Relaxed structures from a DFT study of SiH2CH3 adsorbed on Si-terminated NiSi2(111) precovered with 15.6 Ni per nm²

They can include metastable forms and reference structures, such as a clean host or a free molecule. Learned potentials proposed many of the starting structures, and made any amorphous part.

A slab (CH5Ni54Si73), relaxed in rev-vdW-DF2 with the first 54 atoms held:
133
Lattice="11.5344 0 0 -5.7672 9.9891 0 0 0 30" pbc="T T F"
Si 0 2.22 6
Si 3.845 2.22 6
Si 7.69 2.22 6
Si -1.922 5.55 6
Si 1.922 5.55 6
Si 5.767 5.55 6
Si -3.845 8.879 6
Si 0 8.879 6
Si 3.845 8.879 6
Ni 1.922 1.11 6.785
Ni 5.767 1.11 6.785
Ni 9.612 1.11 6.785
Ni 0 4.44 6.785
Ni 3.845 4.44 6.785
Ni 7.69 4.44 6.785
Ni -1.922 7.769 6.785
Ni 1.922 7.769 6.785
Ni 5.767 7.769 6.785
Si 0 0 7.57
Si 3.845 0 7.57
Si 7.69 0 7.57
Si -1.922 3.33 7.57
Si 1.922 3.33 7.57
Si 5.767 3.33 7.57
Si -3.845 6.659 7.57
Si 0 6.659 7.57
Si 3.845 6.659 7.57
Si 1.922 1.11 9.139
Si 5.767 1.11 9.139
Si 9.612 1.11 9.139
Si 0 4.44 9.139
Si 3.845 4.44 9.139
Si 7.69 4.44 9.139
Si -1.922 7.769 9.139
Si 1.922 7.769 9.139
Si 5.767 7.769 9.139
Ni 0 0 9.924
Ni 3.845 0 9.924
Ni 7.69 0 9.924
Ni -1.922 3.33 9.924
Ni 1.922 3.33 9.924
Ni 5.767 3.33 9.924
Ni -3.845 6.659 9.924
Ni 0 6.659 9.924
Ni 3.845 6.659 9.924
Si 0 2.22 10.709
Si 3.845 2.22 10.709
Si 7.69 2.22 10.709
Si -1.922 5.55 10.709
Si 1.922 5.55 10.709
Si 5.767 5.55 10.709
Si -3.845 8.879 10.709
Si 0 8.879 10.709
Si 3.845 8.879 10.709
Si -1.908 3.323 12.279
Si 1.935 3.32 12.294
Si 5.776 3.324 12.279
Si -3.832 6.655 12.286
Si 0.013 6.651 12.291
Si 3.858 6.652 12.291
Si -5.753 9.98 12.284
Si -1.912 9.979 12.284
Si 1.934 9.978 12.282
Ni 0.005 2.206 13.041
Ni 3.864 2.205 13.04
Ni 7.701 2.215 13.031
Ni -1.911 5.538 13.041
Ni 1.936 5.544 13.045
Ni 5.782 5.539 13.04
Ni -3.832 8.875 13.039
Ni 0.009 8.873 13.042
Ni 3.861 8.875 13.041
Si 1.934 1.104 13.926
Si 5.779 1.096 13.943
Si 9.624 1.097 13.945
Si 0.015 4.424 13.928
Si 3.856 4.425 13.926
Si 7.702 4.444 13.94
Si -1.92 7.761 13.924
Si 1.936 7.77 13.927
Si 5.788 7.762 13.923
Si 7.702 2.236 15.326
Si 0.007 2.188 15.39
Si 3.865 2.19 15.39
Si -1.89 5.545 15.386
Si 5.765 5.545 15.384
Si 1.936 5.551 15.401
Si -3.83 8.892 15.409
Si -0.014 8.86 15.387
Si 3.889 8.861 15.388
Ni 1.941 1.112 16.171
Ni 5.817 1.095 16.207
Ni 9.596 1.096 16.208
Ni 0.025 4.404 16.168
Ni 3.858 4.405 16.167
Ni 7.71 4.455 16.201
Ni -1.93 7.752 16.167
Ni 1.941 7.79 16.166
Ni 5.814 7.752 16.166
Ni 7.704 2.245 17.525
Ni 0.006 2.166 17.611
Ni 3.866 2.168 17.611
Ni -1.905 5.554 17.603
Ni 1.938 5.559 17.62
Ni 5.778 5.553 17.601
Ni -3.831 8.894 17.644
Ni -0.03 8.872 17.605
Ni 3.906 8.873 17.605
Si 1.939 9.949 17.825
Si -1.871 3.333 17.986
Si 5.747 3.333 17.983
Si 1.938 3.319 18.113
Si -3.83 6.644 18.136
Si 0.02 6.652 18.236
Si 3.857 6.652 18.231
Si -5.763 9.985 18.293
Si -1.895 9.984 18.294
Ni 1.937 1.12 18.744
Ni 0.014 4.416 18.71
Ni 3.86 4.416 18.711
Ni -1.915 7.751 18.736
Ni 1.938 7.803 18.701
Ni 5.788 7.751 18.735
Ni 5.865 1.129 18.826
Ni 9.542 1.13 18.829
Ni 7.703 4.382 18.796
Si 7.7 2.135 19.845
H 6.432 1.23 20.37
H 8.969 1.231 20.37
H 7.715 4.677 20.607
C 7.704 3.621 21.036
H 6.798 3.595 21.658
H 8.604 3.582 21.666

A slab (CH5Ni54Si73), relaxed in rev-vdW-DF2 with the first 54 atoms held:
133
Lattice="11.5344 0 0 -5.7672 9.9891 0 0 0 30" pbc="T T F"
Si 0 2.22 6
Si 3.845 2.22 6
Si 7.69 2.22 6
Si -1.922 5.55 6
Si 1.922 5.55 6
Si 5.767 5.55 6
Si -3.845 8.879 6
Si 0 8.879 6
Si 3.845 8.879 6
Ni 1.922 1.11 6.785
Ni 5.767 1.11 6.785
Ni 9.612 1.11 6.785
Ni 0 4.44 6.785
Ni 3.845 4.44 6.785
Ni 7.69 4.44 6.785
Ni -1.922 7.769 6.785
Ni 1.922 7.769 6.785
Ni 5.767 7.769 6.785
Si 0 0 7.57
Si 3.845 0 7.57
Si 7.69 0 7.57
Si -1.922 3.33 7.57
Si 1.922 3.33 7.57
Si 5.767 3.33 7.57
Si -3.845 6.659 7.57
Si 0 6.659 7.57
Si 3.845 6.659 7.57
Si 1.922 1.11 9.139
Si 5.767 1.11 9.139
Si 9.612 1.11 9.139
Si 0 4.44 9.139
Si 3.845 4.44 9.139
Si 7.69 4.44 9.139
Si -1.922 7.769 9.139
Si 1.922 7.769 9.139
Si 5.767 7.769 9.139
Ni 0 0 9.924
Ni 3.845 0 9.924
Ni 7.69 0 9.924
Ni -1.922 3.33 9.924
Ni 1.922 3.33 9.924
Ni 5.767 3.33 9.924
Ni -3.845 6.659 9.924
Ni 0 6.659 9.924
Ni 3.845 6.659 9.924
Si 0 2.22 10.709
Si 3.845 2.22 10.709
Si 7.69 2.22 10.709
Si -1.922 5.55 10.709
Si 1.922 5.55 10.709
Si 5.767 5.55 10.709
Si -3.845 8.879 10.709
Si 0 8.879 10.709
Si 3.845 8.879 10.709
Si -1.908 3.32 12.289
Si 1.936 3.324 12.285
Si 5.779 3.323 12.295
Si -3.834 6.649 12.283
Si 0.017 6.649 12.288
Si 3.856 6.65 12.285
Si -5.758 9.984 12.281
Si -1.908 9.984 12.283
Si 1.938 9.981 12.289
Ni 0.019 2.214 13.041
Ni 3.849 2.209 13.044
Ni 7.707 2.209 13.045
Ni -1.912 5.539 13.034
Ni 1.94 5.539 13.042
Ni 5.779 5.551 13.044
Ni -3.834 8.873 13.032
Ni 0.014 8.876 13.034
Ni 3.859 8.866 13.041
Si 5.776 1.109 13.929
Si 9.635 1.097 13.926
Si 0.016 4.441 13.925
Si 3.861 4.43 13.931
Si 7.695 4.433 13.929
Si -1.9 7.756 13.906
Si 1.93 7.755 13.925
Si 1.93 1.104 13.951
Si 5.776 7.766 13.951
Si -3.798 8.852 15.34
Si 0.021 2.244 15.386
Si 3.835 2.21 15.397
Si 7.713 2.206 15.399
Si -1.919 5.524 15.385
Si 1.964 5.525 15.411
Si 5.77 5.563 15.397
Si 3.834 8.849 15.386
Si 0.023 8.889 15.385
Ni -1.874 7.742 16.144
Ni 1.916 1.066 16.217
Ni 5.77 1.118 16.171
Ni 9.662 1.081 16.164
Ni 3.887 4.415 16.177
Ni 7.684 4.433 16.17
Ni 0.026 4.461 16.167
Ni 1.917 7.736 16.167
Ni 5.801 7.796 16.217
Ni 3.813 2.218 17.62
Ni 7.723 2.2 17.615
Ni 0.037 2.253 17.602
Ni -1.904 5.529 17.607
Ni 1.96 5.527 17.643
Ni 5.753 5.577 17.62
Ni -3.792 8.848 17.551
Ni 3.834 8.83 17.602
Ni 0.027 8.873 17.607
Si 11.527 0.004 17.811
Si 3.894 0.019 18.058
Si 5.779 3.322 18.095
Si 0.016 6.65 18.119
Si 7.697 6.607 18.059
Si -1.906 3.315 18.227
Si 1.943 9.982 18.227
Si 1.935 3.307 18.3
Si 3.87 6.66 18.299
Ni 5.779 1.117 18.72
Ni 9.667 1.078 18.698
Ni 0.009 4.443 18.739
Ni 3.875 4.422 18.745
Ni 7.689 4.425 18.72
Ni -1.948 7.784 18.697
Ni 1.923 7.759 18.739
Ni 1.906 1.013 18.834
Ni 5.842 7.831 18.833
Si -3.913 8.917 19.923
H 1.623 0.528 20.346
H 6.117 8.324 20.345
H -2.891 7.275 21.518
C -2.976 8.37 21.475
H -1.971 8.813 21.51
H -3.538 8.711 22.359

A slab (CH5Ni54Si73), relaxed in rev-vdW-DF2 with the first 54 atoms held:
133
Lattice="11.5344 0 0 -5.7672 9.9891 0 0 0 30" pbc="T T F"
Si 0 2.22 6
Si 3.845 2.22 6
Si 7.69 2.22 6
Si -1.922 5.55 6
Si 1.922 5.55 6
Si 5.767 5.55 6
Si -3.845 8.879 6
Si 0 8.879 6
Si 3.845 8.879 6
Ni 1.922 1.11 6.785
Ni 5.767 1.11 6.785
Ni 9.612 1.11 6.785
Ni 0 4.44 6.785
Ni 3.845 4.44 6.785
Ni 7.69 4.44 6.785
Ni -1.922 7.769 6.785
Ni 1.922 7.769 6.785
Ni 5.767 7.769 6.785
Si 0 0 7.57
Si 3.845 0 7.57
Si 7.69 0 7.57
Si -1.922 3.33 7.57
Si 1.922 3.33 7.57
Si 5.767 3.33 7.57
Si -3.845 6.659 7.57
Si 0 6.659 7.57
Si 3.845 6.659 7.57
Si 1.922 1.11 9.139
Si 5.767 1.11 9.139
Si 9.612 1.11 9.139
Si 0 4.44 9.139
Si 3.845 4.44 9.139
Si 7.69 4.44 9.139
Si -1.922 7.769 9.139
Si 1.922 7.769 9.139
Si 5.767 7.769 9.139
Ni 0 0 9.924
Ni 3.845 0 9.924
Ni 7.69 0 9.924
Ni -1.922 3.33 9.924
Ni 1.922 3.33 9.924
Ni 5.767 3.33 9.924
Ni -3.845 6.659 9.924
Ni 0 6.659 9.924
Ni 3.845 6.659 9.924
Si 0 2.22 10.709
Si 3.845 2.22 10.709
Si 7.69 2.22 10.709
Si -1.922 5.55 10.709
Si 1.922 5.55 10.709
Si 5.767 5.55 10.709
Si -3.845 8.879 10.709
Si 0 8.879 10.709
Si 3.845 8.879 10.709
Si -1.908 3.321 12.29
Si 1.936 3.321 12.285
Si 5.777 3.321 12.283
Si -3.833 6.655 12.283
Si 0.013 6.653 12.284
Si 3.856 6.653 12.284
Si -5.753 9.982 12.285
Si -1.91 9.982 12.296
Si 1.934 9.981 12.284
Ni 0.023 2.207 13.04
Ni 3.857 2.223 13.047
Ni 7.692 2.207 13.034
Ni 1.934 5.541 13.038
Ni 5.781 5.542 13.037
Ni -1.91 5.554 13.034
Ni -3.841 8.867 13.047
Ni 0.023 8.866 13.045
Ni 3.858 8.873 13.038
Si 1.949 1.095 13.94
Si 5.765 1.097 13.931
Si 9.624 1.121 13.909
Si -0.003 4.424 13.909
Si 3.855 4.439 13.947
Si 7.718 4.423 13.902
Si -1.912 7.777 13.931
Si 1.943 7.757 13.944
Si 5.773 7.761 13.947
Si 0.055 2.188 15.4
Si 3.856 2.239 15.411
Si 7.667 2.19 15.387
Si 1.885 5.515 15.363
Si 5.838 5.509 15.355
Si -1.908 5.584 15.387
Si -3.856 8.86 15.411
Si 0.023 8.866 15.399
Si 3.856 8.929 15.363
Ni 7.763 4.397 16.143
Ni 1.982 1.075 16.188
Ni 5.743 1.081 16.177
Ni 9.63 1.158 16.15
Ni -0.033 4.4 16.15
Ni 3.865 4.48 16.206
Ni 1.97 7.742 16.2
Ni 5.742 7.731 16.206
Ni -1.909 7.805 16.177
Si 3.861 6.65 17.444
Ni 5.846 5.504 17.549
Ni 0.046 2.194 17.625
Ni 7.668 2.197 17.606
Ni 3.858 2.288 17.644
Ni 1.881 5.498 17.563
Ni -1.913 5.58 17.606
Ni -3.898 8.834 17.644
Ni 0.067 8.841 17.625
Ni 3.869 8.941 17.562
Si -1.906 3.32 18.028
Si -1.909 9.982 18.045
Si 0.03 6.657 18.228
Si 1.939 9.965 18.227
Si 1.948 3.331 18.295
Si 5.771 3.331 18.279
Si 7.69 6.656 18.279
Si -5.755 9.967 18.295
Ni 1.96 1.089 18.73
Ni 5.762 1.088 18.717
Ni 9.617 1.125 18.71
Ni -0.01 4.428 18.71
Ni 7.727 4.418 18.7
Ni -1.906 7.785 18.717
Ni 3.865 4.581 18.82
Ni 2.085 7.676 18.783
Ni 5.655 7.682 18.82
Si 3.906 6.625 19.911
H 4.028 5.057 20.384
H 5.325 7.304 20.384
H 1.703 7.9 20.6
C 2.597 7.38 21.07
H 2.157 6.586 21.69
H 3.066 8.154 21.694
